Simulation summary

Within r2SCAN ΔSCF on HSE06 geometries, an O atom (bonded to 1 Si at 1.63 Å and 1 Sn at 1.94 Å with an angle of 114°; at the interface) in a stack of amorphous SiO2 on rutile SnO2(101) (remark: atoms' shifts narrowly missed their lab check; one small model of the interface) is found to have a core-level O 1s binding-energy shift (relative to the mean line inside the rutile SnO2) of 0.94 eV.
Within scalar-relativistic PBE0, the isolated neutral F–Rb diatomic system (lowest-energy electronic solution found, head-on encounter, energy as E_CM) (remark: not checked against measurements) is found to have an apsis of the collision at 1000 eV of 0.4396 Å and an apsis of the collision at 3000 eV of 0.2869 Å.
Within scalar-relativistic r2SCAN, the isolated neutral Cu–Pt diatomic system (lowest electronic state found, interaction energy divided by the bare nuclear Coulomb repulsion) (remark: not checked against measurements) is found to have a screening function of the repulsive pair potential at 0.8 Å of 0.0109 and a screening function of the repulsive pair potential at 0.9 Å of 0.00734.
the gas-phase abstraction Ru(EtCp)(dmpd) + OH → Ru(cyclo[C(CH2CH2)CHCHCHCH])(dmpd) + H2O (dmpd: 2,4-dimethylpentadienyl) was studied in transition-state theory with Eckart tunneling on ωB97M-V//ωB97X-D3(BJ) (remark: not checked against measurements; overstated, as the saddle lies below the reactants; the pair may be trapped as a complex), where its log10 k at 100 °C (high-pressure limit, k in cm³ molecule⁻¹ s⁻¹) equals -11.8, its log10 k at 200 °C (high-pressure limit, k in cm³ molecule⁻¹ s⁻¹) equals -12.2, its log10 k at 300 °C (high-pressure limit, k in cm³ molecule⁻¹ s⁻¹) equals -12.4 and its log10 k at 400 °C (high-pressure limit, k in cm³ molecule⁻¹ s⁻¹) equals -12.5.
the gas-phase dissociative ionization e⁻ + Co(CO)(NO)(CNMe) → Co(NO)(CNMe)⁺ + CO + 2 e⁻ (CNMe: methyl isocyanide) was studied in B2GP-PLYP-D3(BJ)//ωB97X-D3(BJ) (remark: not checked against measurements; a ground state's spin is unsure), where its thermodynamic threshold (T = 0 K) equals 8.24 eV.
Within PBEsol, sulfur on the Al sublattice at the Σ3 (112)[1-10] symmetric tilt grain boundary in RuAl with the CsCl structure (GB solute coverage = 1.15 atoms nm⁻²) (remark: not checked against measurements) is found to have a lowest segregation energy relative to the same kind of site in bulk RuAl (negative if bound) of -0.25 eV.
The reaction Hf(CF3COO)4* + 4 H* (on O) → Hf vacancy holding 4 H + Hf(CF3COO)4(g) at a top Hf atom (originally bonded to 5 O) on bare amorphous HfO2 (1.19 nm² cell) was studied in rev-vdW-DF2//r2SCAN+rVV10 (remark: not checked against measurements; a state may be metastable; crowded by its periodic images; one patch of a glass that a learned potential made), where its desorption energy (E_des) of the etch product equals 3.65 eV.
Within CCSD(T)//ωB97X-D3(BJ), the gas-phase dissociative ionization e⁻ + ScI2 → ScI + I⁺ + 2 e⁻ (remark: not checked against measurements; includes a large, rough spin-orbit shift; a ground state's spin is unsure) is found to have a thermodynamic threshold (T = 0 K) of 13.90 eV.
The reaction Ru(EtCp)(dmpd) → C14H19Ru* + H* (by C-H scission; Ru(EtCp)(dmpd) = (2,4-dimethylpentadienyl)(ethylcyclopentadienyl)ruthenium) at a full inhibitor layer of butanal (bound by butanal → C4H7O* + ½ H2; 3.8 per nm²), less one molecule per cell, on bare Ru(0001) surface (1.57 nm² slab cell, gas phase at 10 Pa) was studied in transition-state theory on optB88-vdW//r2SCAN+rVV10 (remark: not checked against measurements; assumes that the H is carried off; with estimated vibrations), where its log10 of the net rate per site in s⁻¹ at 150 °C, ignoring competing reactions equals 3.1, its log10 of the net rate per site in s⁻¹ at 250 °C, ignoring competing reactions equals 2.3 and its log10 of the net rate per site in s⁻¹ at 350 °C, ignoring competing reactions equals 1.8.
Within r2SCAN+rVV10, NMe3 adsorbed on Co(0001), with a full layer of H in fcc hollows (coverage 1.19 per nm², intact) (remark: not checked against measurements; at best metastable, as a reacted form is lower in r2SCAN+rVV10) is found to have an E_ads (negative for stable adsorption) of -0.58 eV.
the reaction Rh(acac)(cod)* + O* → Rh(acac)* + cyclo[CH(O)CH2CH2CHCHCH2CH2CH]* on Rh(211) (acac: acetylacetonate, cod: 1,5-cyclooctadiene) was studied in harmonic transition-state theory on RPBE//rev-vdW-DF2 (remark: the saddle is only one stage's, and another may be higher; a much lower path may exist; DFT didn't follow the whole path), where its log10 of the forward rate coefficient in s⁻¹ per surface site at 200 °C, for unit coverages of the reactants equals -24.1, its log10 of the forward rate coefficient in s⁻¹ per surface site at 300 °C, for unit coverages of the reactants equals -17.7, its log10 of the forward rate coefficient in s⁻¹ per surface site at 400 °C, for unit coverages of the reactants equals -13.3 and its log10(k_rev/s⁻¹) at 300 °C, per site at unit coverages equals -20.4.
the gas-phase ion-pair formation e⁻ + Si(NMe2)2(OEt) → Si(NMe2)2⁺ + OEt⁻ + e⁻ was studied in ωB97M-V//ωB97X-D3(BJ) (remark: not checked against measurements), where its thermodynamic threshold (T = 0 K) equals 8.73 eV.